Computed values

| formula | symmetry | case | experiment | theory | EA [eV] |
|---|---|---|---|---|---|
| SrCO3 (strontium carbonate) | P21/m, No. 11 | (010) surface plane, 5.1 Å film | - | TPSS | 1.86 |
| alpha-quartz SiO2 | P3221 | (0001) surface, 5.5 Å film | SiO2 (amorphous): electron affinity = 0.9 eV (300 K, approximate) | r²SCAN+rVV10 | 4.41 |